Computed values

crystal	functional	conduction band lineup (AlAs0.0625Sb0.9375 measured from In0.9375Ga0.0625As) [eV]	valence band lineup (In0.9375Ga0.0625As measured from AlAs0.0625Sb0.9375) [eV]	computed band gap of In0.9375Ga0.0625As [eV]	computed band gap of AlAs0.0625Sb0.9375 [eV]
In0.9375Ga0.0625As–AlAs0.0625Sb0.9375 heterointerface on a (001) GaSb substrate	HSE06 with spin–orbit coupling	1.407	-0.146	0.241	1.502